Calculations on Ru2CoPd (P4/mmm, #123) (same cell size and shape as Fe2CoPd) with DFT-LDA yield a DOS near EF (about ±0.2 eV) of 1.512 states/eV per atom, an average Fermi velocity of 2.961 10⁵ m/s, a spin polarization near the Fermi level of -18.67 % and a largest on-site spin moment of 0.951 Bohr magnetons. With PBE+D3(BJ), we obtain for NbMo2ReS8 (P-6m2, #187) ((0001) biaxial strain, ε = -0.5%) a magnetic moment of 0.0 μB/atom. Calculations on InGa5P6 (Cm, #8) ((001) biaxial strain, ε = +3%) with GGA-PBE yield a lowest Γ-point phonon frequency excluding acoustic modes (imaginary reported as negative) of 62.21 cm-1. Calculations on A15 Mo3Ga (Pm-3n, #223) (uniaxially strained by -1.5% along [001]) with r²SCAN yield a DOS near EF (about ±0.2 eV) of 0.421 states/eV per atom, an elastic strain energy of 4.444 meV per atom and an applied uniaxial stress (σ > 0 for tension) of -6.170 GPa. With AM05, we obtain for InGaAlSb3 (P3m1, #156) (ε_biax = +1.5% in the (0001) plane, all other strains zero) an elastic strain energy of 4.118 meV per atom and an average in-plane stress (tensile positive) of 1.577 GPa. With GGA-PBE, we obtain for a two-dimensional (2D) nanosheet of SnSSe (remark: doubtful) an EA of 5.3 eV. With MACE-MPA-0 (machine-learned potential), we obtain for zirconium germanate (I-4m2, #119) a formation enthalpy of -2.5 eV per atom. Calculations on full-Heusler MnRh2Sn with PW91 yield a formation enthalpy of -0.4 eV per atom. Calculations on Zr2Ni (I4/mcm) (at 1.5 GPa) with GGA-PBE yield a DOS near EF (about ±0.2 eV) of 1.008 states/eV per atom. Calculations on molybdenum diphosphide (C2/m, #12) with SevenNet-0 (machine-learned potential) yield a formation enthalpy of -0.6 eV per atom. Calculations on fcc iron (Fm-3m, #225) with GGA-PBEsol (remark: not the ground state; doubtful) yield a B0 of 299 GPa. In experiments on it, the bulk modulus is 127 GPa (fcc, zero-pressure term of linear pressure fit, synchrotron X-ray diffraction). With GGA-PBEsol, we obtain for SbTaO4 (Pmn21, #31) a formation enthalpy of -2.1 eV per atom.